First-principles data

We ran HSE06 on a neutral Sn-on-Au antisite (4-fold site) in BaAu2AlSn (P4/nmm) (30-atom cell) (remark: doubtful: a label or description may not fit the structure that was computed) and found that its density of states N(E) averaged over approximately E_F ± 0.4 eV is 0.366 states/eV per atom.

We ran r²SCAN on ZrPdNiSn (F-43m, cubic) and found that its density of states N(E) averaged over approximately E_F ± 0.4 eV is 0.475 states/eV per atom.

We ran PBEsol on a neutral gallium-on-antimony antisite defect in GaSb (R-3m, rhombohedral) (cell size N_atoms = 28) and found that its density of states N(E) averaged over approximately E_F ± 0.4 eV is 0.233 states/eV per atom.

When Mg4AlSn (P4/mmm) is calculated with LDA, the density of states N(E) averaged over approximately E_F ± 0.4 eV is 0.356 states/eV per atom.